First-principles data

an O vacancy with added 2 H near the interface of amorphous SiO2 on amorphous InGaZnO4, 3.3 Å into the amorphous InGaZnO4 from interface 1 by DFT-r2SCAN (remark: one site in one model; includes a wider rearrangement of the stack; a lower structure may be missing; not checked against measurements) → binding energy (positive if bound) relative to 2 free H atoms (charge +2 before and after) 5.01 eV